DFT results

tetragonal Zr4AlAs (P4/mcc) was studied in OFR2, where its density of states within about 0.4 eV of the Fermi energy equals 0.682 states/eV per atom.
The (001) surface of TaV5W6 (Immm) (19.6 Å film) was studied in r2SCAN, where its density of states within about 0.2 eV of the Fermi energy equals 0.847 states/eV per atom.
Within HSE06, tetragonal YZr4N4 (I4/m) (remark: doubtful: it includes the strain energy of another functional's geometry) is found to have a formation energy per atom of -1.7 eV atom⁻¹.
Within PBEsol, the (11-20) surface of Ba2H3I (P-3m1) (11.1 Å film) is found to have a surface energy per unit area of 0.4 J m-2.
A cobalt-for-nickel substitution in tetragonal Zr2NiAl8 (P4/mmm) (substituted fraction x = 1/4) was studied in PBEsol, where its density of states within about 0.4 eV of the Fermi energy equals 0.380 states/eV per atom.
the monoclinic TlAsSe3(100) surface (P2_1) (14.3 Å thick film) was studied in PBEsol, where its conduction band minimum below the vacuum level equals 3.8 eV.
Within LDA, Sc substituting for Zn in kesterite Cu2ZnGeS4 (I-4) (1 in 5) (remark: doubtful: it includes the strain energy of another functional's geometry) is found to have an energy of substitution of -1.3 eV.
Within SG4, rhombohedral Zr5S8 (R-3m) is found to have a density of states within about 0.4 eV of the Fermi energy of 0.379 states/eV per atom.
Within HSE06, a tin-for-silicon substitution (site 5 of 8) in monoclinic GeSi4C2 (Cm) (substituted fraction x = 1/24) is found to have an energy of substitution of 1.9 eV.
Within rev-vdW-DF2, a neutral native sulfur interstitial in orthorhombic La2NiS (Cmcm) (32-atom cell, chemical potentials of the pure elements) (remark: doubtful: it includes the strain energy of another functional's geometry) is found to have an energy of formation of -2.8 eV.
Within HSE06, the monoclinic Pt8PdAl2(001) surface (C2/m) (5.9 Å thick film) is found to have a vacuum work function of 5.0 eV.
Within rMGGAC, tetragonal CsNiC2N2Cl (I4/mmm) is found to have a largest local spin magnetic moment μ_spin of 1.670 Bohr magnetons.
Within PET-OMat-S (machine-learned potential), triclinic BiTe2Cl4 (P-1) (remark: doubtful: it includes the strain energy of another functional's geometry) is found to have a formation energy per atom of -0.8 eV atom⁻¹.
Within PBEsol, rhombohedral CoNi2Al2 (R-3m) is found to have a second-order elastic constant C13 of 103.8 GPa, a second-order elastic constant C33 of 374.6 GPa, a second-order elastic constant C44 of 69.28 GPa, a largest local spin magnetic moment μ_spin of 0.400 Bohr magnetons, a VRH Poisson's ratio of 0.305 and a polycrystalline longitudinal elastic wave velocity vl of 6.326 km s⁻¹.
The (101) surface of delta′-Ti2N (I41/amd) (14.9 Å film) was studied in HISS (remark: doubtful: it includes the strain energy of another functional's geometry), where its surface energy per unit area equals 2.8 J m-2.
Within r2SCAN, a neutral silicon monovacancy in trigonal Sc6PdSi2 (P31m) (27-atom supercell) is found to have a density of states within about 0.4 eV of the Fermi energy of 1.167 states/eV per atom.
Within PBEsol, the (001) surface of Ta3Mo4 (I4/mmm) (11.2 Å film) is found to have a vacuum work function of 4.0 eV.
Within HSE06, the orthorhombic Hf2ZrCoCu2Al3(010) surface (Amm2) (16.7 Å thick film) is found to have a theoretical band gap of 0.0 eV.
the hexagonal LaZnAsN(11-20) surface (P6_3mc) (4.0 Å thick film) was studied in LDA, where its density of states within about 0.2 eV of the Fermi energy equals 0.934 states/eV per atom.
An antimony-for-tellurium substitution in monoclinic CdGa2Se2Te2 (C2) (substituted fraction x = 1/10) was studied in HSE06, where its theoretical widest DOS gap near the Fermi level EF equals 0.984 eV, its theoretical HOMO-LUMO energy gap ΔEHL equals 0.984 eV, its net μ_spin per cell equals 1 Bohr magnetons and its largest local spin magnetic moment μ_spin equals 0.343 Bohr magnetons.
Within HSE06, the monoclinic La4BBrCl4(010) surface (C2/m) (8.2 Å thick film) is found to have a theoretical band gap of 0.0 eV.
CsLiCd3O4 (Cm) was studied in MACE-MPA-0 (machine-learned potential), where its volume per atom equals 17 Å^3/atom.
Neutral palladium on the zinc site (12-fold site) in hexagonal Pd2AuZn6 (P-62m) (27-atom cell, chemical potentials of the pure elements) was studied in r2SCAN, where its energy of formation equals -0.5 eV.
A 2D sheet of monoclinic CoSeBr (C2/m) (1 layer thick) was studied in LDA (remark: doubtful: it includes the strain energy of another functional's geometry), where its formation energy per atom equals -0.4 eV atom⁻¹.
Within HSE06, neutral aluminum on the indium site (site 2 of 2) in orthorhombic In3AlP2Sb2 (Amm2) (32-atom supercell) is found to have a theoretical widest DOS gap near the Fermi level EF of 0.687 eV and a theoretical HOMO-LUMO energy gap ΔEHL of 0.687 eV.
The (100) surface of PtAu3In2 (C2/m) (12.7 Å film) was studied in r²SCAN+SOC (remark: doubtful: it includes the strain energy of another functional's geometry), where its surface energy per unit area equals 0.9 J m-2.
Within TM, tetragonal NbWO4 (I4_1md) is found to have a density of states within about 0.4 eV of the Fermi energy of 0.326 states/eV per atom.
Within LDA+SOC, a 2D sheet of hexagonal TiSe2 (P6_3/mmc) (1 layer thick) is found to have a density of states within about 0.2 eV of the Fermi energy of 0.334 states/eV per atom.
Within SevenNet-l3i5 (machine-learned potential), tetragonal Cd4SeSTe2 (I-4) is found to have a volume per atom of 32 Å^3/atom.
Hf substituting for Ca in CaZnIn5 (P4/mmm) (1 in 4) was studied in optPBE-vdW, where its density of states within about 0.4 eV of the Fermi energy equals 0.416 states/eV per atom.
Ag7Cu3 (Amm2) was studied in BEEF-vdW, where its density of states within about 0.2 eV of the Fermi energy equals 0.266 states/eV per atom.
the rhombohedral Ba2Pt(11-20) surface (R-3m) (11.3 Å thick film) was studied in r²SCAN+SOC, where its surface energy per unit area equals 0.5 J m-2.